With rev-vdW-DF2, we obtain for a neutral S vacancy (next to 3 Ta) in WTaS4 (P-6m2) (24-atom cell) a mean radial shift ⟨Δr⟩ of the defect's first neighbours (negative if inward) of 0.151 Å and a maximum host-atom displacement of 0.319 Å.

Calculations on MgCd2Zn3O6 (Pmmm) with MACE-MPA-0 (machine-learned potential) yield an average volume per atom of 11 Å³/atom.

With PBE, we obtain for HfW2GeO8 (Immm) (remark: doubtful: it includes the strain energy of another functional's geometry) a formation energy per atom of -2.1 eV per atom.

Calculations on an atomically thin sheet of GeBiSbTe4 (R3m) (thickness of 2 layers) with r²SCAN+rVV10 (remark: doubtful) yield an ionization potential (IP) of 4.7 eV.

Calculations on titanium disulfide (P-3m1) with LDA yield a near-Fermi-level density of states (DOS, window half-width ≈ 0.2 eV) of 0.211 states/eV per atom and an average vF of 3.779 10⁵ m/s.

Calculations on BiSbTeSe2 (R3m) with LDA yield a formation energy per atom of -0.3 eV per atom.

With PBEsol, we obtain for O substituting for N (site 2 of 2) in Hf5ZrN6 (C2/m) (5.56% O) a near-Fermi-level density of states (DOS, window half-width ≈ 0.4 eV) of 0.310 states/eV per atom.

With SevenNet-l3i5 (machine-learned potential), we obtain for the Va_La[0] defect (site 5 of 5) in La5YO9 (P3m1) (45-atom simulation cell, with respect to the elemental phases) an energy of formation of 11.4 eV.

Calculations on the Ga_Al[0] defect (site 1 of 2) in In3GaAl2N6 (P3m1) (36-atom simulation cell, with respect to the elemental phases) with SevenNet-0 (machine-learned potential) yield an energy of formation of 1.6 eV.

With r2SCAN, we obtain for ordered Sc0.5In0.5N (11-20) (P3m1) (8.9 Å thick film) a computed minimum vertical band gap of 1.635 eV.

With PBE, we obtain for Ta2Nb2C3N (Cmm2) an average volume per atom of 11 Å³/atom.

With PBE, we obtain for the Va_Si[0] defect in sinoite (disilicon dinitride oxide) (30-atom simulation cell, with respect to the elemental phases) (remark: doubtful: it includes the strain energy of another functional's geometry) an energy of formation of 12.0 eV.

Calculations on ε-Ag3Sn (Pmmn) with RPBE yield a near-Fermi-level density of states (DOS, window half-width ≈ 0.2 eV) of 0.273 states/eV per atom.

Calculations on FeCoNi2B2 (110) (Fmm2) (3.6 Å thick film) with PBEsol yield a magnetic moment of 0.7 Bohr magnetons per atom.

With rev-vdW-DF2, we obtain for the H_i[0] defect in nickel monoaluminide (R-3m) (32-atom supercell under +1.6% (0001) biaxial strain ({111} of the parent cubic lattice)) a near-Fermi-level density of states (DOS, window half-width ≈ 0.4 eV) of 0.467 states/eV per atom.

With PBE, we obtain for the Pt_Cu defect in LaCu2Si2 (I4/mmm) (1 out of 10) a near-Fermi-level density of states (DOS, window half-width ≈ 0.4 eV) of 0.309 states/eV per atom.